DFT results

| formula | symmetry | functional | theoretical electronic band gap [eV] |
|---|---|---|---|
| Ba2AsI | R-3m | HSE | 1.81 |